Simulation summary

Within r²SCAN+rVV10, ZnEt2 adsorbed on bare α-Al2O3(1-102) (0.82 intact molecules per nm²) is found to have a shortest bond from adsorbate Zn to surface Al of 2.53 angstrom, a shortest bond from adsorbate C to surface Al of 2.32 angstrom, a shortest bond from adsorbate Zn to surface O of 2.18 angstrom, a largest change in Zn–C bond distance upon adsorption of 0.106 angstrom and a largest change in C–H bond distance upon adsorption of 0.017 angstrom.